First-principles data

1. Y₂HfAlN (No. 123): r²SCAN interband ε2 (3 eV) 12, interband ε2 (5 eV) 6.6
2. HfCo2Ni (P4/mmm): r²SCAN interband ε2 (3 eV) 21, interband ε2 (5 eV) 8.7
3. Ba3Sn5 (Fdd2): r²SCAN computed band gap 0.00 eV
4. Ba₂MgZn₂ (No. 15): r²SCAN (remark: metallic, and in good metals electrons carry most of the heat) bulk over shear modulus 3.06, longitudinal sound speed 2.72 km/s, transverse sound speed 1.30 km/s, mean sound speed 1.46 km/s, Debye temperature 136 K, minimum lattice thermal conductivity 0.29 W/(m K)
5. La₈Ir₃PTe₄ (No. 166): r²SCAN+rVV10 electrons per atom (filled shells, La 5d) 2.0, band centre from the Fermi level (filled shells, La 5d) -2.86 eV, electrons per atom (filled shells, La 4f) 0.2, band centre from the Fermi level (filled shells, La 4f) -2.29 eV, electrons per atom (filled shells, Ir 5d) 8.1, band centre from the Fermi level (filled shells, Ir 5d) -2.58 eV
6. Rb₃LaCe₂Te₆ (No. 12): r²SCAN+rVV10 electron effective mass 25.00 electron masses
7. MgNiPdZn (F-43m): r²SCAN interband ε2 (0.5 eV) 31, interband ε2 (0.75 eV) 21, interband ε2 (1 eV) 17, interband ε2 (1.25 eV) 16, interband ε2 (1.5 eV) 15, interband ε2 (2 eV) 14
8. Hf₂NiRuSb₂ (No. 122): r²SCAN mean Bader charge (Hf) 1.61 e, mean Bader charge (Ni) -0.94 e, mean Bader charge (Ru) -1.36 e, mean Bader charge (Sb) -0.46 e
9. Ti₅Sb₃P (No. 193): r²SCAN bulk modulus 122 GPa
10. EuSiTeO₆ (No. 149): r²SCAN nearest neighbours (Si–O) 1.80 Å, nearest neighbours (Te–O) 1.95 Å, nearest neighbours (Eu–O) 2.50 Å
11. MoNi14Ga (P4/mmm): r²SCAN site moments (Mo) -0.06 μB
12. Pd₈InGe₂ (No. 12): r²SCAN interband ε2 (0.5 eV) 86, interband ε2 (0.75 eV) 51, interband ε2 (1 eV) 36, interband ε2 (1.25 eV) 24, interband ε2 (1.5 eV) 21, interband ε2 (2 eV) 14